Computed values

Compound	Symmetry	System	Method	Remark	3D migration energy barrier Em without zero-point correction [eV]	Em for 3D diffusion (incl. r2SCAN ZPE) [eV]
trigonal Ni2Al3	P-3m1	interstitial sulfur diffusion, in its equilibrium configuration S kicks out a host Ni atom and occupies its site	RPBE on rescaled r2SCAN geometries	not checked against measurements; the lowest interstitial has a host atom off its site, which may take a high barrier to reach; in the undisturbed crystal it would dissolve less, bind to vacancies more strongly and perhaps move faster; reaching this path from the most stable site may cost more	2.47	2.47
cubic Nb	Im-3m	interstitial boron diffusion	r2SCAN+rVV10 on rescaled r2SCAN geometries	the same calculation in r2SCAN missed its lab check on diffusivities	0.86	0.83